Simulation summary

An O atom (bonded to 2 In and 1 Ga; 3.09 Å from the defect) at an O vacancy with one H 4.2 Å away (charge -1; as H on metal; the missing O was bonded to 1 In and 2 Ga; the metals nearest to the vacant site are Zn at 1.7 Å, In at 1.8 Å, In at 2.3 Å, In at 2.4 Å and Ga at 3.5 Å) in amorphous phase of In-Ga-Zn-O with 4:1:1 cation stoichiometry was studied in LAK on r2SCAN geometries (remark: such values missed their lab check; a learned potential made the glass; metals trap two of the electrons, and in HSE06 such forms are almost never as stable as charge +1), where its ¹⁷O NMR quadrupolar coupling parameter C_Q equals 3.53 MHz.

Within LAK on r2SCAN geometries, an O atom (bonded to 3 In; 3.09 Å from the defect) at interstitial H (charge +1; as a hydroxyl; nearest metals In at 2.6 Å, In at 2.6 Å, In at 2.9 Å, In at 3.4 Å and In at 3.5 Å) in amorphous In-Zn oxide (In:Zn = 2:1) (remark: such values missed their lab check; a learned potential made the glass; the sign means little, as η is near 1) is found to have a ¹⁷O NMR quadrupolar coupling parameter C_Q of -1.71 MHz.

Within LAK on r2SCAN geometries, an O atom (bonded to 1 In, 1 Ga and 2 Zn; 3.33 Å from the defect) at an O vacancy (charge 0; the missing O was bonded to 1 In and 2 Zn; nearest metals Zn at 1.7 Å, Zn at 1.8 Å, In at 1.8 Å, In at 3.2 Å and Ga at 3.5 Å) in amorphous phase of In-Ga-Zn-O with 3:1:2 cation stoichiometry (remark: such values missed their lab check; a learned potential made the glass; the sign means little, as η is near 1) is found to have a ¹⁷O NMR quadrupolar coupling parameter C_Q of 1.43 MHz.

Within HSE06 on r2SCAN geometries, an O atom (bonded to 1 In and 3 Ga; 2.83 Å from the defect) at an O vacancy holding two H (charge 0; as two H on metals; the missing O was bonded to 3 Ga and 1 Zn; nearest metals Ga at 1.7 Å, Ga at 2.0 Å, Ga at 2.4 Å, Zn at 2.7 Å and Ga at 3.5 Å) in amorphous phase of In-Ga-Zn-O with 1:4:1 cation stoichiometry (remark: such values missed their lab check; a learned potential made the glass) is found to have a ¹⁷O NMR quadrupolar coupling parameter C_Q of 2.09 MHz.

Within HSE06 on r2SCAN geometries, an O atom (bonded to 1 In, 2 Ga and 1 Zn; 2.98 Å from the defect) at interstitial H (charge +1; as a hydroxyl; nearest metals Ga at 2.4 Å, Ga at 2.5 Å, Zn at 2.9 Å, In at 3.1 Å and Ga at 3.2 Å) in amorphous phase of In-Ga-Zn-O with 1:2:1 cation stoichiometry (remark: such values missed their lab check; a learned potential made the glass; the sign means little, as η is near 1) is found to have a ¹⁷O NMR quadrupolar coupling parameter C_Q of -1.40 MHz.

An O atom (bonded to 2 In and 2 Zn at 1.99 to 2.31 Å) in amorphous phase of In-Ga-Zn-O with 5:1:6 cation stoichiometry (defect-free quenched configuration #6) was studied in DFT-r2SCAN (remark: such values missed their lab check; a learned potential made the glass), where its ¹⁷O NMR quadrupolar coupling parameter C_Q equals 5.91 MHz and its quadrupolar asymmetry parameter η_Q equals 0.15.

Within DFT-r2SCAN, an O atom (bonded to 4 In; 3.71 Å from the defect) at interstitial H (charge -1; as a hydroxyl; nearest metals In at 2.6 Å, In at 2.7 Å, In at 2.7 Å, In at 2.9 Å and In at 2.9 Å) in glassy In2O3 (remark: such values missed their lab check; a learned potential made the glass; metals trap two of the electrons, and in HSE06 such forms are almost never as stable as charge +1; includes a lasting rearrangement of the glass) is found to have a ¹⁷O NMR quadrupolar coupling parameter C_Q of -1.48 MHz and a quadrupolar asymmetry parameter η_Q of 0.49.

Within HSE06 on r2SCAN geometries, an O atom (bonded to 2 In and 1 Ga; to 3 In and 1 Ga without the defect; 3.08 Å from the defect) at an O vacancy holding one H (charge +1; as H on metal; the missing O was bonded to 1 In, 2 Ga and 1 Zn; nearest metals Ga at 1.8 Å, Zn at 1.8 Å, In at 2.2 Å, Ga at 2.9 Å and In at 3.7 Å) in amorphous phase of In-Ga-Zn-O with 2:1:1 cation stoichiometry (remark: such values missed their lab check; a learned potential made the glass) is found to have a ¹⁷O NMR quadrupolar coupling parameter C_Q of 5.86 MHz.

Within DFT-r2SCAN, an O atom (bonded to 2 Ga and 1 Zn; 3.66 Å from the defect) at interstitial H (charge -1; as a hydroxyl; nearest metals Ga at 2.4 Å, Zn at 2.5 Å, Zn at 2.6 Å, Zn at 2.6 Å and Ga at 2.7 Å) in amorphous oxide of Ga and Zn in the atomic ratio 2:1 (remark: such values missed their lab check; a learned potential made the glass; metals trap two of the electrons; includes a lasting rearrangement of the glass) is found to have a ¹⁷O NMR quadrupolar coupling parameter C_Q of 5.26 MHz and a quadrupolar asymmetry parameter η_Q of 0.47.

Within LAK on r2SCAN geometries, an O atom (bonded to 1 Ga and 2 Zn; to 2 Ga and 2 Zn without the defect; 3.96 Å from the defect) at interstitial H (charge +1; as a hydroxyl; nearest metals Zn at 2.4 Å, Ga at 2.5 Å, Zn at 2.6 Å, Zn at 2.6 Å and Zn at 2.8 Å) in amorphous oxide of Ga and Zn in the atomic ratio 1:5 (remark: such values missed their lab check; a learned potential made the glass; includes a lasting rearrangement of the glass) is found to have a ¹⁷O NMR quadrupolar coupling parameter C_Q of -2.14 MHz.

An O atom (bonded to 3 Ga; 3.80 Å from the defect) at interstitial H (charge -1; as H on metal; nearest metals Ga at 1.7 Å, Ga at 1.8 Å, Ga at 2.6 Å, Ga at 2.9 Å and Ga at 3.2 Å) in glassy Ga2O3 was studied in LAK on r2SCAN geometries (remark: such values missed their lab check; a learned potential made the glass; usually not the lowest form at this charge; the sign means little, as η is near 1), where its ¹⁷O NMR quadrupolar coupling parameter C_Q equals -4.75 MHz.

An O atom (bonded to 3 In and 1 Zn; 3.92 Å from the defect) at interstitial H (charge -1; as H on metal; nearest metals Zn at 1.7 Å, In at 1.8 Å, In at 2.6 Å, In at 3.3 Å and Ga at 3.7 Å) in amorphous phase of In-Ga-Zn-O with 3:2:1 cation stoichiometry was studied in HSE06 on r2SCAN geometries (remark: such values missed their lab check; a learned potential made the glass; usually not the lowest form at this charge), where its ¹⁷O NMR quadrupolar coupling parameter C_Q equals 3.20 MHz.

Within DFT-r2SCAN, an O atom (bonded to 1 In, 1 Ga and 2 Zn at 1.87 to 2.24 Å) in amorphous phase of In-Ga-Zn-O with 1:3:2 cation stoichiometry (defect-free quenched configuration #8) (remark: such values missed their lab check; a learned potential made the glass) is found to have a ¹⁷O NMR quadrupolar coupling parameter C_Q of -1.39 MHz and a quadrupolar asymmetry parameter η_Q of 0.87.

Within DFT-r2SCAN, an O atom (bonded to 1 In, 1 Ga and 2 Zn; 3.40 Å from the defect) at an O vacancy with one H 2.8 Å away (charge -1; as H on metal; the missing O was bonded to 3 In; the metals nearest to the vacant site are In at 1.6 Å, In at 1.8 Å, In at 2.3 Å, In at 3.2 Å and Ga at 3.6 Å) in amorphous phase of In-Ga-Zn-O with 3:1:1 cation stoichiometry (remark: such values missed their lab check; a learned potential made the glass; it may ionize in a larger cell; metals trap two of the electrons, and in HSE06 such forms are almost never as stable as charge +1) is found to have a ¹⁷O NMR quadrupolar coupling parameter C_Q of 2.32 MHz and a quadrupolar asymmetry parameter η_Q of 0.74.

Within LAK on r2SCAN geometries, an O atom (bonded to 2 In and 1 Zn; 3.64 Å from the defect) at interstitial H (charge +1; as a hydroxyl; nearest metals Zn at 2.3 Å, Zn at 2.4 Å, Zn at 2.8 Å, Zn at 2.8 Å and Zn at 2.8 Å) in amorphous oxide of In and Zn in the atomic ratio 1:5 (remark: such values missed their lab check; a learned potential made the glass) is found to have a ¹⁷O NMR quadrupolar coupling parameter C_Q of 5.27 MHz.

An O atom (bonded to 2 Ga and 1 Zn; 3.78 Å from the defect) at an O vacancy holding two H (charge 0; as two H on metals; the missing O was bonded to 3 Ga; nearest metals Ga at 1.9 Å, Ga at 2.1 Å, Ga at 2.6 Å, Ga at 3.0 Å and Ga at 3.4 Å) in amorphous oxide of Ga and Zn in the atomic ratio 5:1 was studied in HSE06 on r2SCAN geometries (remark: such values missed their lab check; a learned potential made the glass; the sign means little, as η is near 1), where its ¹⁷O NMR quadrupolar coupling parameter C_Q equals 4.56 MHz.

An O atom (bonded to 4 In; 2.66 Å from the defect) at interstitial H (charge -1; as a hydroxyl; nearest metals In at 2.5 Å, In at 2.7 Å, In at 2.7 Å, In at 2.7 Å and In at 2.8 Å) in amorphous oxide of In and Ga in the atomic ratio 2:1 was studied in DFT-r2SCAN (remark: such values missed their lab check; a learned potential made the glass; metals trap two of the electrons, and in HSE06 such forms are almost never as stable as charge +1; includes a lasting rearrangement of the glass; the sign means little, as η is near 1), where its ¹⁷O NMR quadrupolar coupling parameter C_Q equals -2.40 MHz and its quadrupolar asymmetry parameter η_Q equals 0.98.

Within DFT-r2SCAN, an O atom (bonded to 1 In and 2 Ga; 2.62 Å from the defect) at interstitial H (charge +1; as a hydroxyl; nearest metals Ga at 2.3 Å, Ga at 2.5 Å, Ga at 2.7 Å, In at 2.9 Å and In at 3.1 Å) in amorphous oxide of In and Ga in the atomic ratio 1:5 (remark: such values missed their lab check; a learned potential made the glass) is found to have a ¹⁷O NMR quadrupolar coupling parameter C_Q of 6.55 MHz and a quadrupolar asymmetry parameter η_Q of 0.16.

An O atom (bonded to 3 In and 1 Ga; 2.41 Å from the defect) at an O vacancy holding one H (charge +1; as H on metal; the missing O was bonded to 1 In and 2 Ga; nearest metals Ga at 1.9 Å, In at 2.2 Å, Ga at 2.4 Å, Ga at 2.9 Å and Ga at 3.5 Å) in amorphous oxide of In and Ga in the atomic ratio 1:1 was studied in DFT-r2SCAN (remark: such values missed their lab check; a learned potential made the glass; the sign means little, as η is near 1), where its ¹⁷O NMR quadrupolar coupling parameter C_Q equals -2.83 MHz and its quadrupolar asymmetry parameter η_Q equals 0.90.

Within DFT-r2SCAN, an O atom (bonded to 1 In and 2 Ga; 3.08 Å from the defect) at an O vacancy (charge +2; the missing O was bonded to 1 In, 1 Ga and 2 Zn; nearest metals Zn at 2.2 Å, Ga at 2.3 Å, Zn at 2.4 Å, In at 2.6 Å and Zn at 3.4 Å) in amorphous phase of In-Ga-Zn-O with 2:1:3 cation stoichiometry (remark: such values missed their lab check; a learned potential made the glass) is found to have a ¹⁷O NMR quadrupolar coupling parameter C_Q of 5.39 MHz and a quadrupolar asymmetry parameter η_Q of 0.16.

Within DFT-r2SCAN, an O atom (bonded to 1 In, 1 Ga and 1 Zn; 2.82 Å from the defect) at an O vacancy holding one H (charge +1; as H on metal; the missing O was bonded to 1 Ga and 3 Zn; nearest metals Zn at 1.8 Å, Zn at 1.8 Å, Zn at 2.2 Å, Ga at 2.7 Å and Zn at 3.3 Å) in amorphous phase of In-Ga-Zn-O with 1:1:2 cation stoichiometry (remark: such values missed their lab check; a learned potential made the glass) is found to have a ¹⁷O NMR quadrupolar coupling parameter C_Q of 3.86 MHz and a quadrupolar asymmetry parameter η_Q of 0.53.

An O atom (bonded to 3 In at 2.04 to 2.20 Å) in amorphous oxide of In and Zn in the atomic ratio 5:1 (defect-free quenched configuration #5) was studied in HSE06 on r2SCAN geometries (remark: such values missed their lab check; a learned potential made the glass), where its ¹⁷O NMR quadrupolar coupling parameter C_Q equals 3.17 MHz.

An O atom (bonded to 2 In and 1 Zn; to 3 In and 1 Zn without the defect; 2.62 Å from the defect) at an O vacancy holding one H (charge -1; as H on metal; the missing O was bonded to 3 In and 1 Zn; nearest metals Zn at 1.8 Å, In at 1.9 Å, Zn at 2.0 Å, In at 2.8 Å and In at 3.7 Å) in amorphous oxide of In and Zn in the atomic ratio 1:3 was studied in LAK on r2SCAN geometries (remark: such values missed their lab check; a learned potential made the glass; it may ionize in a larger cell; metals trap two of the electrons, and in HSE06 such forms are almost never as stable as charge +1; includes a lasting rearrangement of the glass), where its ¹⁷O NMR quadrupolar coupling parameter C_Q equals 3.52 MHz.

Within DFT-r2SCAN, an O atom (bonded to 1 In, 1 Ga and 1 Zn; 3.65 Å from the defect) at an O vacancy holding one H (charge -1; as H on metal; the missing O was bonded to 2 Ga and 1 Zn; nearest metals Ga at 1.4 Å, Zn at 1.9 Å, Ga at 2.3 Å, Ga at 3.0 Å and Zn at 3.4 Å) in glassy InGaZnO4 (remark: such values missed their lab check; a learned potential made the glass; it may ionize in a larger cell; metals trap two of the electrons, and in HSE06 such forms are almost never as stable as charge +1) is found to have a ¹⁷O NMR quadrupolar coupling parameter C_Q of 4.94 MHz and a quadrupolar asymmetry parameter η_Q of 0.83.